At the r2SCAN+rVV10 level, ordered In0.75Ga0.25Bi [I-42m, #121] shows a density of 7.18 g/cm³, an energy above competing phases of 6 meV/atom, a cohesive energy of 2.67 eV/atom and a states at Fermi level of 0.03 per eV per atom.